Relaxed structures from a DFT study of Zn(C2H5)2 adsorbed on Rh(111) precovered with 5.0 C2H5 per nm²

They can include metastable forms and reference structures, such as a clean host or a free molecule. Learned potentials proposed many of the starting structures, and made any amorphous part.

A slab (C14H35Rh64Zn), relaxed in rev-vdW-DF2 with the first 32 atoms held:
114
Lattice="10.7803 0 0 -5.3901 9.336 0 0 0 27.5" pbc="T T F"
Rh 0 1.556 6
Rh 2.695 1.556 6
Rh 5.39 1.556 6
Rh 8.085 1.556 6
Rh -1.347 3.89 6
Rh 1.347 3.89 6
Rh 4.043 3.89 6
Rh 6.738 3.89 6
Rh -2.695 6.224 6
Rh 0 6.224 6
Rh 2.695 6.224 6
Rh 5.39 6.224 6
Rh -4.043 8.558 6
Rh -1.348 8.558 6
Rh 1.348 8.558 6
Rh 4.043 8.558 6
Rh 1.347 0.778 8.2
Rh 4.043 0.778 8.2
Rh 6.738 0.778 8.2
Rh 9.433 0.778 8.2
Rh 0 3.112 8.2
Rh 2.695 3.112 8.2
Rh 5.39 3.112 8.2
Rh 8.085 3.112 8.2
Rh -1.347 5.446 8.2
Rh 1.347 5.446 8.2
Rh 4.043 5.446 8.2
Rh 6.738 5.446 8.2
Rh -2.695 7.78 8.2
Rh 0 7.78 8.2
Rh 2.695 7.78 8.2
Rh 5.39 7.78 8.2
Rh 2.691 0.009 10.389
Rh 5.384 0.009 10.359
Rh -1.344 2.338 10.389
Rh 1.358 2.329 10.379
Rh 4.034 2.339 10.415
Rh 6.724 2.334 10.36
Rh -2.68 4.665 10.352
Rh -0.005 4.667 10.386
Rh 2.698 4.667 10.35
Rh 5.398 4.687 10.363
Rh -4.035 7.002 10.382
Rh -1.348 7.003 10.37
Rh 1.341 7.002 10.363
Rh 4.052 7.013 10.383
Rh 2.709 9.331 10.38
Rh 5.381 9.331 10.376
Rh 0.024 1.548 12.5
Rh 8.074 1.573 12.527
Rh 1.369 3.905 12.507
Rh 4.063 3.898 12.548
Rh 6.77 3.919 12.484
Rh -2.685 6.199 12.538
Rh 2.667 6.265 12.49
Rh 1.345 8.528 12.498
Rh -4.058 8.551 12.539
Rh -1.355 8.558 12.53
Rh 5.427 1.52 12.607
Rh -1.338 3.881 12.67
Rh 0 6.23 12.661
Rh 5.378 6.204 12.66
Rh 4.055 8.562 12.739
Rh 2.719 1.571 12.766
H 3.973 4.294 14.347
C 6.511 1.532 14.414
H 7.608 1.864 14.359
C 4.683 5.217 14.405
C -0.822 3.37 14.647
Zn -2.867 7.691 14.648
H -0.017 0.245 14.709
H -0.545 2.301 14.659
C 0.012 6.449 14.743
C 3.114 1.606 14.842
H 0.118 3.923 14.771
H 3.991 5.944 14.849
C 4.365 9.128 14.757
H 9.039 0.607 14.922
H 6.055 2.416 14.881
H 6.63 4.342 14.897
H -0.237 7.504 14.919
H 1.537 8.783 14.907
H 3.488 0.588 15.036
H 3.973 2.28 14.973
H 2.133 6.7 15.048
H -0.831 5.849 15.102
C 6.451 0.342 15.348
H 1.589 5.042 15.328
C 5.782 4.849 15.386
C 1.302 6.098 15.448
H 5.414 0.096 15.601
H 1.689 3.001 15.728
H 1.156 1.31 15.791
C 2.035 1.966 15.844
C -1.742 3.645 15.828
H -2.145 4.667 15.833
H 8.185 2.954 15.879
H 6.196 5.749 15.859
H 5.078 7.393 15.88
C 4.326 8.187 15.945
H 3.342 7.728 16.105
H 5.408 4.19 16.194
H 6.985 0.552 16.296
H 1.236 6.301 16.537
C -2.894 7.693 16.649
H -1.169 3.517 16.767
H 2.445 1.874 16.869
H -3.091 6.646 16.935
H -3.792 8.269 16.92
H 4.552 8.767 16.862
H -0.765 7.652 17.18
H -1.482 9.274 17.214
C -1.681 8.212 17.419
H -1.839 8.122 18.508

A slab (C14H35Rh64Zn), relaxed in rev-vdW-DF2 with the first 32 atoms held:
114
Lattice="10.7803 0 0 -5.3901 9.336 0 0 0 27.5" pbc="T T F"
Rh 0 1.556 6
Rh 2.695 1.556 6
Rh 5.39 1.556 6
Rh 8.085 1.556 6
Rh -1.347 3.89 6
Rh 1.347 3.89 6
Rh 4.043 3.89 6
Rh 6.738 3.89 6
Rh -2.695 6.224 6
Rh 0 6.224 6
Rh 2.695 6.224 6
Rh 5.39 6.224 6
Rh -4.043 8.558 6
Rh -1.348 8.558 6
Rh 1.348 8.558 6
Rh 4.043 8.558 6
Rh 1.347 0.778 8.2
Rh 4.043 0.778 8.2
Rh 6.738 0.778 8.2
Rh 9.433 0.778 8.2
Rh 0 3.112 8.2
Rh 2.695 3.112 8.2
Rh 5.39 3.112 8.2
Rh 8.085 3.112 8.2
Rh -1.347 5.446 8.2
Rh 1.347 5.446 8.2
Rh 4.043 5.446 8.2
Rh 6.738 5.446 8.2
Rh -2.695 7.78 8.2
Rh 0 7.78 8.2
Rh 2.695 7.78 8.2
Rh 5.39 7.78 8.2
Rh 10.772 0.005 10.388
Rh -1.344 2.33 10.372
Rh 1.327 2.328 10.38
Rh 4.035 2.331 10.351
Rh 6.738 2.34 10.376
Rh -0.015 4.686 10.37
Rh 2.693 4.671 10.354
Rh 5.394 4.671 10.369
Rh 8.079 4.668 10.375
Rh -4.044 7.01 10.357
Rh -1.351 7.008 10.388
Rh 1.33 7.003 10.368
Rh 4.035 7.021 10.377
Rh -2.698 9.329 10.378
Rh -0.006 9.333 10.377
Rh 2.692 9.334 10.377
Rh 2.675 1.565 12.518
Rh 5.372 1.563 12.512
Rh 8.066 1.558 12.518
Rh -1.379 3.9 12.509
Rh 1.354 3.893 12.507
Rh 4.035 3.891 12.506
Rh -2.716 6.232 12.515
Rh 2.693 6.224 12.505
Rh 5.385 6.224 12.516
Rh -4.071 8.569 12.524
Rh 1.324 8.558 12.523
Rh -0.024 1.585 12.683
Rh 6.707 3.891 12.688
Rh 0.012 6.209 12.666
Rh -1.382 8.578 12.677
Rh 4.013 8.555 12.671
C -0.319 2.107 14.704
C 0.131 5.915 14.739
C 3.908 8.257 14.75
C -1.628 8.879 14.741
H -0.515 3.196 14.752
C 6.677 3.849 14.779
H 1.568 4.253 14.784
H 3.449 0.592 14.891
H 4.075 7.179 14.918
H 9.527 1.607 15
H 5.794 1.868 15.047
H -0.764 5.329 15.005
H 2.292 5.854 15.046
H -3.631 8.053 15.04
H 1.732 8.249 14.97
H 7.708 3.577 15.061
H 6.496 4.899 15.077
H -0.607 8.784 15.144
H 4.786 8.793 15.137
H 4.628 3.208 15.196
C 1.39 5.249 15.245
H 0.019 6.92 15.168
H 1.777 2.193 15.337
H -2.325 6.876 15.285
H 7.877 0.475 15.354
C 5.668 2.907 15.41
C -2.6 7.935 15.424
C 2.628 8.72 15.42
C 0.821 1.736 15.638
H 0.974 0.65 15.689
H 1.346 5.075 16.338
H 5.783 2.873 16.513
H 4.25 5.208 16.512
H -2.636 8.134 16.515
H 2.625 8.448 16.494
H 0.595 2.086 16.665
H -1.583 4.102 16.773
H 5.657 7.252 17.023
C 4.28 5.645 17.522
H 3.385 6.283 17.623
Zn 7.232 5.403 17.7
C -1.859 4.426 17.791
H -0.489 6.144 17.849
C 5.575 6.434 17.76
H 4.163 4.812 18.234
H 8.748 3.496 18.362
C -0.711 5.229 18.422
H 0.225 4.645 18.472
H 5.542 6.925 18.749
H -0.945 5.543 19.451

A slab (C14H35Rh64Zn), relaxed in rev-vdW-DF2 with the first 32 atoms held:
114
Lattice="10.7803 0 0 -5.3901 9.336 0 0 0 27.5" pbc="T T F"
Rh 0 1.556 6
Rh 2.695 1.556 6
Rh 5.39 1.556 6
Rh 8.085 1.556 6
Rh -1.347 3.89 6
Rh 1.347 3.89 6
Rh 4.043 3.89 6
Rh 6.738 3.89 6
Rh -2.695 6.224 6
Rh 0 6.224 6
Rh 2.695 6.224 6
Rh 5.39 6.224 6
Rh -4.043 8.558 6
Rh -1.348 8.558 6
Rh 1.348 8.558 6
Rh 4.043 8.558 6
Rh 1.347 0.778 8.2
Rh 4.043 0.778 8.2
Rh 6.738 0.778 8.2
Rh 9.433 0.778 8.2
Rh 0 3.112 8.2
Rh 2.695 3.112 8.2
Rh 5.39 3.112 8.2
Rh 8.085 3.112 8.2
Rh -1.347 5.446 8.2
Rh 1.347 5.446 8.2
Rh 4.043 5.446 8.2
Rh 6.738 5.446 8.2
Rh -2.695 7.78 8.2
Rh 0 7.78 8.2
Rh 2.695 7.78 8.2
Rh 5.39 7.78 8.2
Rh 2.687 4.673 10.335
Rh 2.685 0.015 10.381
Rh 5.393 0.011 10.373
Rh 10.769 0.01 10.376
Rh 1.332 2.319 10.387
Rh 4.029 2.329 10.362
Rh 6.73 2.349 10.365
Rh 9.433 2.329 10.37
Rh 0.001 4.67 10.378
Rh 5.383 4.669 10.401
Rh 8.067 4.668 10.373
Rh -4.045 7.006 10.4
Rh -1.353 7.005 10.359
Rh 1.332 7.011 10.369
Rh 4.045 6.994 10.372
Rh 2.685 9.324 10.382
Rh 5.4 1.546 12.521
Rh 8.075 1.536 12.495
Rh -1.375 3.855 12.5
Rh 1.278 3.906 12.517
Rh 4.041 3.931 12.5
Rh 2.625 6.237 12.491
Rh -4.04 8.607 12.539
Rh -1.359 8.595 12.494
Rh 4.023 8.552 12.525
Rh -2.723 6.232 12.568
Rh -0.076 6.222 12.617
Rh -0.065 1.539 12.736
Rh 2.688 1.629 12.745
Rh 6.718 3.875 12.654
Rh 5.372 6.258 12.653
Rh 1.328 8.536 12.691
H 3.624 3.933 14.222
C 2.783 3.102 14.281
H 1.829 3.75 14.338
C -1.173 6.108 14.434
H -2.32 6.258 14.427
H 5.652 2.141 14.484
C 6.502 2.892 14.494
H 3.995 7.618 14.489
H 7.41 2.273 14.624
C 4.74 6.785 14.572
Zn -2.374 9.259 14.7
C -0.012 1.525 14.838
C 1.167 8.636 14.791
H -1.335 3.979 14.93
H 4.15 5.922 14.927
H -0.835 7.04 14.906
H 0.089 8.823 14.931
H 0.847 0.861 15.027
H 7.074 0.224 15.082
H 0.298 2.544 15.104
H 1.637 6.503 15.098
C -0.927 4.918 15.348
H -4.526 8.145 15.278
H 9.169 0.14 15.398
H 0.149 4.768 15.522
C 5.786 7.199 15.582
C 9.612 1.092 15.717
C 3.01 2.717 15.749
C 6.326 3.773 15.722
H 5.416 4.384 15.675
H 6.585 6.457 15.7
C 1.627 7.459 15.651
H 8.811 1.843 15.756
H 7.181 4.452 15.838
H 3.975 2.209 15.873
H 2.639 7.615 16.049
H 2.215 2.062 16.128
H -1.406 5.074 16.335
H 3.026 3.621 16.387
H 0.956 7.321 16.518
H 6.272 3.151 16.637
H 5.33 7.363 16.579
H -2.233 7.688 16.649
C -2.298 8.79 16.651
H 9.968 0.955 16.757
H -3.293 9.035 17.06
H -0.197 9.271 17.108
C 4.187 0.046 17.54
H 4.031 1.119 17.727
H -1.187 8.891 18.528

A slab (C14H35Rh64Zn), relaxed in rev-vdW-DF2 with the first 32 atoms held:
114
Lattice="10.7803 0 0 -5.3901 9.336 0 0 0 27.5" pbc="T T F"
Rh 0 1.556 6
Rh 2.695 1.556 6
Rh 5.39 1.556 6
Rh 8.085 1.556 6
Rh -1.347 3.89 6
Rh 1.347 3.89 6
Rh 4.043 3.89 6
Rh 6.738 3.89 6
Rh -2.695 6.224 6
Rh 0 6.224 6
Rh 2.695 6.224 6
Rh 5.39 6.224 6
Rh -4.043 8.558 6
Rh -1.348 8.558 6
Rh 1.348 8.558 6
Rh 4.043 8.558 6
Rh 1.347 0.778 8.2
Rh 4.043 0.778 8.2
Rh 6.738 0.778 8.2
Rh 9.433 0.778 8.2
Rh 0 3.112 8.2
Rh 2.695 3.112 8.2
Rh 5.39 3.112 8.2
Rh 8.085 3.112 8.2
Rh -1.347 5.446 8.2
Rh 1.347 5.446 8.2
Rh 4.043 5.446 8.2
Rh 6.738 5.446 8.2
Rh -2.695 7.78 8.2
Rh 0 7.78 8.2
Rh 2.695 7.78 8.2
Rh 5.39 7.78 8.2
Rh 10.773 0.004 10.387
Rh -1.345 2.331 10.37
Rh 1.327 2.327 10.378
Rh 4.034 2.331 10.351
Rh 6.736 2.341 10.374
Rh -0.014 4.687 10.37
Rh 2.693 4.671 10.354
Rh 5.393 4.671 10.369
Rh 8.08 4.67 10.374
Rh -4.044 7.01 10.357
Rh -1.349 7.008 10.39
Rh 1.33 7.003 10.37
Rh 4.035 7.02 10.377
Rh -2.698 9.329 10.38
Rh -0.006 9.332 10.377
Rh 2.691 9.334 10.375
Rh 2.672 1.568 12.52
Rh 5.369 1.567 12.512
Rh 8.062 1.559 12.512
Rh -1.373 3.902 12.505
Rh 1.356 3.894 12.506
Rh 4.037 3.892 12.51
Rh -2.716 6.233 12.514
Rh 2.693 6.218 12.506
Rh 5.385 6.223 12.517
Rh -4.078 8.568 12.525
Rh 1.319 8.558 12.525
Rh -0.028 1.587 12.676
Rh 6.716 3.891 12.682
Rh 0.013 6.205 12.682
Rh -1.389 8.58 12.675
Rh 4.006 8.556 12.665
C -0.352 2.107 14.692
C 3.795 8.289 14.738
C -1.693 8.893 14.73
H -0.539 3.197 14.752
C 6.81 3.825 14.77
C 0.088 5.93 14.762
H 1.605 8.346 14.824
H 3.376 0.606 14.863
H 1.549 4.297 14.918
H 3.929 7.21 14.917
H 9.49 1.61 14.979
H 7.808 3.423 15.016
H -0.802 5.327 15.01
H -3.698 8.058 14.994
H 5.688 1.965 15.06
H 6.775 4.879 15.09
H 2.24 5.914 15.149
H -0.064 6.937 15.172
H -0.679 8.81 15.157
H 4.664 8.807 15.168
H 7.776 0.54 15.294
H 1.736 2.192 15.342
H 4.715 3.441 15.262
C 1.341 5.302 15.336
H -2.393 6.89 15.277
C 2.491 8.78 15.339
C 5.718 3.008 15.432
C -2.673 7.949 15.4
H 0.945 0.631 15.641
C 0.783 1.717 15.623
H 5.365 6.261 16.316
H 1.248 5.173 16.434
H 2.399 8.479 16.403
H 5.886 2.944 16.528
H -2.735 8.151 16.488
H 0.551 2.031 16.66
H 3.593 1.686 17.022
C 5.431 6.14 17.412
H 6.465 5.802 17.608
H 5.871 8.269 17.765
Zn 4.233 4.684 17.914
H 4.155 7.858 17.918
H 2.042 3.449 18.037
C 3.483 1.82 18.109
C 5.174 7.484 18.108
H 2.759 1.063 18.455
C 3.036 3.245 18.471
H 4.455 1.567 18.561
H 5.288 7.408 19.201
H 2.906 3.332 19.564

A slab (C14H35Rh64Zn), relaxed in rev-vdW-DF2 with the first 32 atoms held:
114
Lattice="10.7803 0 0 -5.3901 9.336 0 0 0 27.5" pbc="T T F"
Rh 0 1.556 6
Rh 2.695 1.556 6
Rh 5.39 1.556 6
Rh 8.085 1.556 6
Rh -1.347 3.89 6
Rh 1.347 3.89 6
Rh 4.043 3.89 6
Rh 6.738 3.89 6
Rh -2.695 6.224 6
Rh 0 6.224 6
Rh 2.695 6.224 6
Rh 5.39 6.224 6
Rh -4.043 8.558 6
Rh -1.348 8.558 6
Rh 1.348 8.558 6
Rh 4.043 8.558 6
Rh 1.347 0.778 8.2
Rh 4.043 0.778 8.2
Rh 6.738 0.778 8.2
Rh 9.433 0.778 8.2
Rh 0 3.112 8.2
Rh 2.695 3.112 8.2
Rh 5.39 3.112 8.2
Rh 8.085 3.112 8.2
Rh -1.347 5.446 8.2
Rh 1.347 5.446 8.2
Rh 4.043 5.446 8.2
Rh 6.738 5.446 8.2
Rh -2.695 7.78 8.2
Rh 0 7.78 8.2
Rh 2.695 7.78 8.2
Rh 5.39 7.78 8.2
Rh 0.005 0.007 10.368
Rh -1.34 2.327 10.369
Rh 1.339 2.329 10.363
Rh 4.054 2.328 10.367
Rh 6.732 2.333 10.385
Rh 0 4.675 10.395
Rh 2.692 4.676 10.406
Rh 5.396 4.663 10.358
Rh 8.077 4.662 10.358
Rh -4.053 7.018 10.365
Rh -1.326 6.997 10.372
Rh 1.349 6.992 10.395
Rh 4.032 6.994 10.369
Rh -2.696 9.33 10.357
Rh 0.006 9.331 10.388
Rh 2.698 9.334 10.376
Rh 8.082 1.511 12.535
Rh 2.72 1.554 12.485
Rh -1.365 3.921 12.513
Rh 1.357 3.887 12.537
Rh 4.084 3.877 12.508
Rh -2.71 6.222 12.479
Rh 5.394 6.216 12.517
Rh -1.33 8.578 12.519
Rh 4.092 8.556 12.522
Rh 6.76 3.878 12.65
Rh 1.36 8.54 12.552
Rh -4.023 8.565 12.632
Rh 0.014 1.581 12.652
Rh 5.375 1.554 12.692
Rh -0.002 6.249 12.711
Rh 2.739 6.212 12.696
H -1.84 3.835 14.342
C 0.807 2.394 14.431
H 1.347 3.409 14.388
C 7.818 3.613 14.438
C -3.138 8.113 14.47
H -2.034 8.326 14.459
H 1.643 1.687 14.594
H -3.203 7.005 14.555
Zn 2.87 9.258 14.638
H 7.814 2.525 14.662
H 5.256 5.766 14.672
C 5.174 1.477 14.781
C 3.067 5.945 14.756
C -0.207 6.077 14.806
H 4.773 0.482 15.021
H 2.797 4.901 14.978
H 0.51 5.273 15.023
H -1.218 5.681 14.972
H 6.216 1.495 15.132
H 4.619 3.565 15.101
H 2.317 6.593 15.221
H 3.284 2.425 15.326
C 4.453 6.267 15.269
H 4.66 7.345 15.251
H 0.775 7.972 15.348
C 4.364 2.559 15.471
H 7.387 5.456 15.564
H -0.798 1.669 15.736
C -0.047 2.469 15.695
C 7.392 4.366 15.695
C 0.029 7.259 15.736
C -3.706 8.748 15.74
H -4.79 8.911 15.679
H -0.567 3.431 15.783
H -0.889 7.831 15.925
H 2.159 0.38 15.954
H 6.389 4.062 16.014
H 4.601 5.909 16.308
H 8.084 4.138 16.528
H 0.596 2.366 16.588
H 4.552 2.552 16.564
H -3.515 8.095 16.611
C 2.983 9.133 16.633
H 0.396 6.909 16.72
H 2.718 8.089 16.864
H 4.049 9.248 16.889
H 7.746 1.815 17.228
H 6.442 0.614 17.263
C 7.517 0.761 17.452
H 7.679 0.62 18.535

A slab (C14H35Rh64Zn), relaxed in rev-vdW-DF2 with the first 32 atoms held:
114
Lattice="10.7803 0 0 -5.3901 9.336 0 0 0 32.5" pbc="T T F"
Rh 0 1.556 6
Rh 2.695 1.556 6
Rh 5.39 1.556 6
Rh 8.085 1.556 6
Rh -1.347 3.89 6
Rh 1.347 3.89 6
Rh 4.043 3.89 6
Rh 6.738 3.89 6
Rh -2.695 6.224 6
Rh 0 6.224 6
Rh 2.695 6.224 6
Rh 5.39 6.224 6
Rh -4.043 8.558 6
Rh -1.348 8.558 6
Rh 1.348 8.558 6
Rh 4.043 8.558 6
Rh 1.347 0.778 8.2
Rh 4.043 0.778 8.2
Rh 6.738 0.778 8.2
Rh 9.433 0.778 8.2
Rh 0 3.112 8.2
Rh 2.695 3.112 8.2
Rh 5.39 3.112 8.2
Rh 8.085 3.112 8.2
Rh -1.347 5.446 8.2
Rh 1.347 5.446 8.2
Rh 4.043 5.446 8.2
Rh 6.738 5.446 8.2
Rh -2.695 7.78 8.2
Rh 0 7.78 8.2
Rh 2.695 7.78 8.2
Rh 5.39 7.78 8.2
Rh 8.082 0 10.378
Rh 10.771 0.006 10.388
Rh -1.346 2.332 10.373
Rh 1.327 2.328 10.377
Rh 4.034 2.332 10.352
Rh 6.736 2.34 10.377
Rh -0.015 4.686 10.372
Rh 2.691 4.671 10.354
Rh 5.393 4.671 10.369
Rh 8.079 4.669 10.372
Rh -4.044 7.011 10.356
Rh -1.35 7.008 10.39
Rh 1.331 7.004 10.371
Rh 4.034 7.021 10.375
Rh -2.699 9.33 10.379
Rh -0.005 9.334 10.374
Rh 2.675 1.568 12.52
Rh 5.373 1.569 12.512
Rh 8.062 1.56 12.519
Rh -1.378 3.902 12.508
Rh 1.356 3.894 12.507
Rh 4.037 3.893 12.51
Rh -2.714 6.234 12.513
Rh 2.693 6.222 12.506
Rh 5.385 6.227 12.513
Rh -4.071 8.569 12.523
Rh 1.324 8.561 12.525
Rh -0.024 1.587 12.682
Rh 6.711 3.896 12.692
Rh 0.015 6.208 12.678
Rh -1.383 8.582 12.677
Rh 4.011 8.556 12.674
C -0.331 2.111 14.698
C -1.659 8.903 14.734
H -0.534 3.199 14.752
C 6.706 3.931 14.785
C 0.113 5.934 14.758
C 3.898 8.255 14.752
H 3.42 0.618 14.871
H 1.562 4.289 14.898
H 4.068 7.177 14.918
H 1.716 8.258 14.933
H 9.518 1.604 14.991
H -0.779 5.338 15.016
H -3.664 8.075 15.008
H 7.693 3.53 15.073
H 6.672 4.998 15.062
H 2.271 5.899 15.121
H -0.642 8.813 15.149
H 5.594 2.085 15.159
H 4.588 3.555 15.181
H -0.025 6.943 15.166
H 4.77 8.791 15.151
H 1.764 2.209 15.328
C 1.369 5.296 15.317
H -2.361 6.906 15.295
H 7.864 0.469 15.369
C 5.583 3.153 15.445
C -2.64 7.965 15.413
C 2.608 8.712 15.41
C 0.814 1.741 15.626
H 0.977 0.656 15.661
H 1.291 5.168 16.416
H 5.672 3.199 16.548
H -2.698 8.175 16.5
H 2.579 8.41 16.476
H 0.592 2.076 16.659
H 3.035 3.654 17.671
H 2.801 2.218 18.681
C 2.985 3.303 18.717
H 5.14 3.182 19.012
H 2.092 3.767 19.167
C 4.263 3.647 19.499
H 4.448 4.735 19.463
Zn 4.297 3.107 21.375
C 4.357 2.553 23.241
H 4.105 1.48 23.286
H 5.41 2.623 23.566
H 2.391 3.257 23.93
C 3.454 3.348 24.197
H 3.697 4.422 24.192
H 3.556 3.001 25.239
